At the r²SCAN+rVV10 level, TiO2 in the anatase structure with O-site substitution of 1 S per 16 f.u. (relaxed to zero stress) (remark: this method missed its lab check; the rutile cell can't hold a distortion that may lower it; these methods wrongly put other TiO2 phases below rutile) shows an E − E_rutile of 2.5 meV per formula unit.
At the DFT-PBEsol level, TiO2:Sb (anatase, 4 Sb in place of Ti plus 1 vacant Ti site per 16 f.u.) (most stable configuration found, fully relaxed cell) (remark: the same calculation in r2SCAN+rVV10 missed its lab check; the rutile cell can't hold a distortion that may lower it; these methods wrongly put other TiO2 phases below rutile) shows an E − E_rutile of 48.1 meV per formula unit.
At the DFT-PBEsol level, α-PbO2-type TiO2 with 3 Ta and 1 Li both substituting for Ti per 16 formula units (most stable configuration found, fully relaxed cell) (remark: the same calculation in r2SCAN+rVV10 missed its lab check; the rutile cell can't hold a distortion that may lower it; these methods wrongly put other TiO2 phases below rutile; the α-PbO2-type cell's phonons weren't tested) shows an E − E_rutile of -13.7 meV per formula unit.
At the DFT-PBEsol level, α-PbO2-type TiO2 with 2 In and 1 W both substituting for Ti per 16 formula units (most stable configuration found, fully relaxed cell) (remark: the same calculation in r2SCAN+rVV10 missed its lab check; the rutile cell can't hold a distortion that may lower it; these methods wrongly put other TiO2 phases below rutile; the α-PbO2-type cell's phonons weren't tested) shows an E − E_rutile of -38.6 meV per formula unit.
At the DFT-PBEsol level, α-PbO2-type TiO2 with 2 La and 1 W both substituting for Ti per 16 formula units (most stable configuration found, fully relaxed cell) (remark: the same calculation in r2SCAN+rVV10 missed its lab check; the rutile cell is partly reconstructed; the rutile cell can't hold a distortion that may lower it; the α-PbO2-type cell is partly reconstructed; these methods wrongly put other TiO2 phases below rutile; the α-PbO2-type cell's phonons weren't tested) shows an E − E_rutile of -92.1 meV per formula unit.